First-principles data

At the DFT code (r2SCAN) level, Ag(100)|NiO|MgO|NiO at +0.2% strain shows an electronic work function φ of 3.91 eV, an ordering energy of 156 meV, a 2D stress of the film of 5.64 N/m and a work of separation of 0.992 J/m^2.
According to VASP (PBE+U), Ag(100)|NiO|NiO|NiO at −0.3% strain has an electronic work function φ of 3.53 eV, an ordering energy of 61.0 meV and a work of separation of 0.460 J/m^2.
At the DFT code (PBE) level, Au(100)|MgO|MgO|NiO at +0.5% strain shows an electronic work function φ of 4.64 eV, an ordering energy of 131 meV, a 2D stress of the film of 2.86 N/m and a work of separation of 0.476 J/m^2.
At the PBE+U level, Pd(100)|NiO|MgO at −0.3% strain shows an electronic work function φ of 3.58 eV, an ordering energy of 90.0 meV and a work of separation of 0.775 J/m^2.